Calculated properties

CoF3 in C2/c, transition: Néel by r2SCAN+U fit to orders, mean field → MFA antiferromagnetic transition temperature T_N by energy-mapping analysis 523 K
Co2 Nb1 O6 in #136, double counting: following, kelvin: 600 by PBEsol+DMFT at 600 K → share of the density of states projected onto magnetic ions at the poorer gap edge in dynamical mean-field theory (0 if there is no gap or a wide band sets it) 0.0 %
Cu1 Mn1 Sb1 in #129 by r²SCAN → formation energy from the elements -0.08 eV atom⁻¹
YbP2O4Cl in Imma by r²SCAN → theoretical density 2.97 g/cm^3, E<sub>hull</sub> (compound itself excluded from the hull) 221 meV atom⁻¹, cohesive energy per atom 4.91 eV atom⁻¹, DOS(E<sub>F</sub>) 0.38 per eV per atom
Ba4 C2 Cu1 Na1 O10 in #121 by r²SCAN → calculated minimum vertical gap between the valence and conduction bands 2.04 eV
S1 Te1 V1 in #11 by r²SCAN → volume 23.8 Å3/atom
Ag1 Cl1 Cr2 S3 in #166 by GGA-PBE → maximum local magnetic moment 2.76 Bohr magnetons, magnetization 0.51 T, FM stabilisation energy against the most favourable competing order 15 meV per magnetic atom
F6 Mn1 V1 in #14 by r²SCAN → volume 13.3 Å3/atom